Computed values

With transition-state theory on r2SCAN+rVV10, we obtain for a single Ir atom adsorbed at an A-type, square-microfaceted step of Au(111) (remark: this method missed its lab check on barriers; the adatom is metastable, as it's lower once it enters or rearranges the surface) a per-path rate constant for hopping along the foot of the step at 25 °C of 0.0098 s⁻¹, a per-path rate constant for hopping along the foot of the step at 100 °C of 8.0 s⁻¹, a per-path rate constant for hopping along the foot of the step at 250 °C of 17000 s⁻¹ and a per-path rate constant for hopping along the foot of the step at 400 °C of 1.2e+06 s⁻¹.
With transition-state theory on PBEsol with r2SCAN+rVV10's prefactor, we obtain for Mg adatom at a close-packed Cu(100) step (remark: the same calculation in r2SCAN+rVV10 missed its lab check on barriers) a per-path rate constant for hopping along the foot of the step at 25 °C of 1.6e+09 s⁻¹, a per-path rate constant for hopping along the foot of the step at 100 °C of 7.6e+09 s⁻¹, a per-path rate constant for hopping along the foot of the step at 250 °C of 4.5e+10 s⁻¹ and a per-path rate constant for hopping along the foot of the step at 400 °C of 1.2e+11 s⁻¹.
With transition-state theory on PBEsol, we obtain for a single Al adatom at a B step (with a triangular microfacet), with Ti in every second site of its edge, of Al(111) (remark: the same calculation in r2SCAN+rVV10 missed its lab check on barriers; the added element's arrangement is assumed; the prefactor is assumed, and may be tenfold off) a per-path rate constant for hopping along the foot of the step at 25 °C of 1.8e+06 s⁻¹, a per-path rate constant for hopping along the foot of the step at 100 °C of 3.1e+07 s⁻¹, a per-path rate constant for hopping along the foot of the step at 250 °C of 8.3e+08 s⁻¹ and a per-path rate constant for hopping along the foot of the step at 400 °C of 5.1e+09 s⁻¹.